{"compound": "orthorhombic Ag₂SSnTe₂", "space_group": "Cmc2₁", "method": "PBEsol", "volume [Å³ per atom]": 29}
{"compound": "orthorhombic AlAu₄", "space_group": "Cmmm", "system": "(010) slab, 9.7-Å-thick slab", "method": "r2SCAN+SOC", "near-Fermi-level density of states (DOS, window half-width ≈ 0.2 eV) [states/eV per atom]": 0.325}